Task: estimate the r2SCAN result for Co1 Mn1 Ni6 [C2/m] (ε$_{biax}$ = +1% in the (001) plane).
Answer: average DOS within approximately ±0.2 eV of the Fermi level 0.883 states/eV per atom, spin polarisation in the vicinity of the Fermi level -66.89 % and maximum spin magnetic moment on a single atom 3.669 Bohr magnetons

Q: What does LDA give for Al3 Cu3 Ni1 [Cm] (-0.75% strain applied along the [010] axis)?
A: The average DOS within approximately ±0.2 eV of the Fermi level is 0.240 states/eV per atom.

Q: What does LDA (VWN) give for TiSnTaS6 [P3m1] (+2% biaxial strain in the (0001) plane)?
A: The average DOS within approximately ±0.2 eV of the Fermi level is 0.333 states/eV per atom.

Q: What does LDA (VWN) give for S1 Se2 Sn3 [P$\bar{3}$m1]?
A: The average DOS within approximately ±0.2 eV of the Fermi level is 0.425 states/eV per atom.